r2SCAN run on a-GaZnO (Ga:Zn = 5:1), Ga atom (bonded to 5 O; 3.81 Å from the defect) at an O vacancy with one H 2.4 Å away (charge -1; as H on metal; the missing O was bonded to 3 Ga; the metals nearest to the vacant site are Ga at 1.5 Å, Ga at 1.7 Å, Ga at 2.1 Å, Ga at 3.1 Å and Zn at 3.4 Å) (remark: not checked against measurements; a learned potential made the glass; metals trap two of the electrons; without the cell's charged background, about 0.2 eV higher per unit of positive charge; with the core hole its sign may differ) finished: initial-state ΔBE(Ga 1s) vs. the Ga mean in the defect-free film = 0.34 eV, initial-state Ga 1s core-level shift (CLS) from the same atom's binding energy in the pristine structure = 0.02 eV
r2SCAN run on polar orthorhombic (Pca21) ZrO2 with La on 6.25% of the cation sites and Mo on 3.12% of the cation sites, stress-free, one quasi-random Zr29La2MoO64 cell, uniform polarization reversal with the polar and spacer layers swapping roles (remark: the same calculation in r2SCAN+rVV10 missed its lab check; real films switch at far lower fields) finished: forward intrinsic coercive field (maximum-slope estimate from the switching path) = 5.7 MV/cm, homogeneous-switching coercive field from the path's steepest slope, backward = 5.9 MV/cm
r2SCAN+rVV10 run on hydroxyl-covered anatase TiO2(001) with a terminal OH density of 4.7 × 10¹⁴ cm⁻², surface O atom (bonded to Ti, and to Ta of the adsorbate; accepting an H bond from O; 0.3 Å above the adsorbate-free surface's top heavy atom) beside reacted Ta(NMe2)5 (turned into C10H31N5Ta (with H from the slab, on O)), 0.78 nm⁻² coverage (remark: the real surface's full reconstruction is left out; other products may be lower) finished: O–Ti bond length = 1.78 Å, O–Ta(ads) bond length = 2.20 Å, r(H···A) as hydrogen-bond acceptor from O–H = 1.71 Å
DD-r2SCAN run on gallium(III) nitride, calcium–lithium complex (Ca_{Ga}–Li_{i}), most stable geometry for each charge state (remark: not checked against measurements) finished: relaxation volume in charge state 0 = 15.6 Å^3, biaxial strain coefficient of the formation energy, (001) plane, tensile strain positive, charge state q = 0 = -355 meV/%, lowest slope of formation energy vs. tensile strain among defect orientations, uniaxial stress along [100], charge 0 = -123 meV/%, highest slope of formation energy vs. tensile strain among defect orientations, uniaxial stress along [100], charge 0 = -113 meV/%
r2SCAN+rVV10 run on (101)-oriented alpha-cristobalite SiO2 with a silanol number of 4.9 OH/nm2 (all single silanols), reaction Sn-O-H* + Sn(NMe2)4 → Sn-O-Sn(NMe2)3* + HNMe2 (next cycle's ligand exchange; following O-H* + SnCl4 → O-SnCl3* + HCl and then O-SnCl3* + H2O → O-SnCl2(OH)* + HCl and then O-SnCl2(OH)* + H2O → O-SnCl(OH)2* + HCl and then O-SnCl(OH)2* + H2O → O-Sn(OH)3* + HCl; the grafted Sn is bonded to one O and one OH of the surface), in-plane supercell area of 1.63 nm² (remark: the starting surface has a lower form) finished: vacuum-aligned highest occupied eigenvalue of the slab in the final state without any gas-phase product = -4.68 eV, energy of the slab's lowest unoccupied state relative to the vacuum level after reaction and removal of any gas-phase product = -1.85 eV, net change over the step in the simulation cell's out-of-plane dipole (positive outwards, initial surface to final surface, any gas-phase product removed) = 0.70 e Å
optB88-vdW//rev-vdW-DF2 run on elementary step CH3OH* → CH2OH* + H* on N(CH3)2-covered Mo(321) with 3.6 preadsorbed N(CH3)2 per nm², in-plane cell area 1.11 nm² (remark: the same calculation in rev-vdW-DF2 missed its lab check on clean surfaces' barriers) finished: intrinsic activation energy of the surface step, from the adsorbed reactant = 0.91 eV, reverse activation barrier from the separately adsorbed products = 1.02 eV, energy of the activated complex relative to the reactant in the gas phase = 0.49 eV, ΔΔE_TS (covered − clean, each vs. gas phase) = 0.79 eV
B3LYP-D4/C-PCM run on the second transition state in the aqueous cleavage of the Si-O bond of Si(CH3)(OH)2-OSiH3 (a cluster model of a low-k organosilicate) by HF, 4 further explicit waters, etchant at 1 mol/L, associative path; at this point: H transfer finished: Si(central)–O(leaving) bond length = 1.884 Å, modulus of the imaginary frequency ω_i = 606 cm⁻¹
collision-limit rate theory on CCSD(T)//ωB97X-D3(BJ) run on the gas-phase ligand exchange Hf(CH3O)(CH3)3 + Al(CH3)3 → Hf(CH3)4 + Al(CH3O)(CH3)2 (remark: not checked against measurements; no saddle was found, and the real rate may be far lower) finished: common logarithm of an upper bound on the second-order rate coefficient in cm³ molecule⁻¹ s⁻¹ at 100 °C in the infinite-pressure limit = -17.9, common logarithm of an upper bound on the second-order rate coefficient in cm³ molecule⁻¹ s⁻¹ at 200 °C in the infinite-pressure limit = -16.1, common logarithm of an upper bound on the second-order rate coefficient in cm³ molecule⁻¹ s⁻¹ at 300 °C in the infinite-pressure limit = -14.9, common logarithm of an upper bound on the second-order rate coefficient in cm³ molecule⁻¹ s⁻¹ at 400 °C in the infinite-pressure limit = -14.0
binary-encounter-Bethe (BEB) theory on G0W0 levels//ωB97X-D3(BJ) run on gaseous BiOCl, name: chlorooxobismuth (remark: not checked against measurements) finished: position of the maximum in the electron ionisation cross-section = 68 eV
PBE0-D3(BJ)//ωB97X-D3(BJ) run on the gas-phase dissociation La(NH2)(OiPr)2 → La(OiPr)2 + NH2 (remark: not checked against measurements) finished: bond dissociation energy at 0 K = 3.69 eV
HISS run on interstitial H atom in amorphous InGaSnZnO of composition In:Ga:Sn:Zn = 2:1:1:2 (remark: a learned potential made the glass; not checked against measurements) finished: site-to-site standard deviation of the minimum single-hop proton migration barrier to another O, q = +1 = 0.30 eV
r2SCAN with HSE06 band edges run on ZrSiO4 (space group I41/amd), W on Zr's site finished: maximum stable charge state = 2 e
r2SCAN + one-dimensional multiphonon theory with HSE06 coupling run on indium gallium zinc oxide (space group P2/m), nitrogen–zinc complex (NO–ZnGa), ordered cation arrangement, at the O site with 1 Ga and 3 In nearest neighbours, mean distance 2.15 Å, net magnetization 1 μB in charge state +3 and 2 μB in charge state +2, metastable structure in charge state +2 (remark: it has rearranged away from the named sites; an unsure charge correction; from an extrapolated curve; such values missed their lab check badly, and real capture can be far faster) finished: electron capture cross section by direct multiphonon emission at room temperature for the defect in charge state +3 = 1.1e-14 cm²
r2SCAN run on 4H-carborundum, carbon–magnesium complex (CSi–MgSi), one Si(h) and one Si(k) site, total magnetic moment 2 μB in charge state 0 and 1 μB in charge state -1, metastable configuration for charge -1 (remark: the spin is unsure; from an extrapolated curve; such barriers missed their lab check, and real ones can be far lower) finished: classical barrier for electron capture at charge state 0 (configuration-coordinate diagram) = 2.49 eV
r2SCAN run on luzonite Ga0.75Al0.25As (space group P-43m), gold-on-gallium substitution (AuGa), atomically ordered alloy finished: shortest Au–As bond length, q = -1 = 2.51 Å, Au off-site displacement, q = -1 = 0.01 Å, shortest Au–As bond length, q = -2 = 2.50 Å, Au off-site displacement, q = -2 = 0.02 Å
r2SCAN+rVV10 run on wurtzite AlN alloyed with Ti at 2.08% of the metal sites and C at 2.08% of the non-metal sites, zero stress, one Al47TiCN47 SQS supercell, coherent switching path through the planar layered-hexagonal structure finished: volume per cation at the transition state = 19.72 Å^3, saddle-point c/a ratio = 1.306, theoretical E_gap (at the transition state) = 2.5 eV